DFT results

Within r2SCAN meta-GGA, CuIr2B in Cmcm is found to have a mean Ir Bader volume of 15.7 Å³, a mean Cu Bader volume of 10.2 Å³ and a mean B Bader volume of 5.7 Å³.
Zr2ScP2 in P4/mbm was studied in r2SCAN meta-GGA, where its ρλ figure of merit along the worst transport axis equals 60.8 ×10⁻¹⁶ Ω m².
Within r2SCAN meta-GGA, Pd2AuSe3 in P-3m1 is found to have a reflectance (λ = 450 nm) of 62 %, a reflectance (λ = 550 nm) of 62 %, a reflectance (λ = 633 nm) of 62 % and a reflectance (λ = 650 nm) of 61 %.
Within HSE06 hybrid DFT, NiAlW2O8 in P1 is found to have a theoretical direct band gap of 1.33 eV.